ordered Ge₀.₇₅Si₀.₂₅O₂ (P2/m) / HSE06 / calculated band gap: 4.24 eV
ordered Sn₀.₂₅Si₀.₇₅ (Fmm2), uniaxial [001] strain of +3% / LDA / volume: 24.0 Å³/atom